## VAs2O6 in P21, No. 4
r²SCAN+U results
net magnetic moment μ: 0.00 μ_B/atom

## Ag4TlK3F16 in P422, No. 89
DFT-r2SCAN results
remark: the magnetic order is undecided
net magnetic moment μ: 0.00 μ_B/atom